Simulation summary

Ga2PAs (space group P3m1), (11-20) surface, 7.8 Å film by LDA → electron affinity χ 4.0 eV
rhombohedral NaCrSe2 (space group R-3m), (11-20) facet, 7.3 Å slab by r2SCAN → E_vac − E_VBM 4.6 eV
monoclinic lanthanum tantalate (space group P2_1/c), neutral missing Ta atom, calculated in a cell of 24 atoms by PBE → net spin magnetic moment per cell 1 μ_B, largest local spin magnetic moment μ_spin 0.332 μ_B
β-magnesium dichloride (space group P-3m1), substitutional Ga on the Mg site, site fraction 1/9 by PBE+D3(BJ) → net spin magnetic moment per cell 0.926 μ_B, largest local spin magnetic moment μ_spin 0.386 μ_B
trigonal In3NAsSb (space group P3m1), (11-20) facet, 6.3 Å slab by PBEsol → E_vac − E_VBM 4.8 eV
tetragonal HfZrGe2O8 (space group P422), neutral antisite Zr on the Ge sublattice, calculated in a cell of 24 atoms by HSE06@PBE → calculated widest band gap in the vicinity of the Fermi level 5.630 eV, calculated electronic gap between occupied and empty levels 5.630 eV
fcc gold, (111) facet, 4.7 Å slab by r2SCAN → work function 5.4 eV; vs observed: work function = 5.26 eV (fcc, single crystal, (111) face)
WMoSeTe3 (space group Pm), sheet, 2 layers by PBE0@PBE → calculated lowest direct band-gap energy E_dir 2.019 eV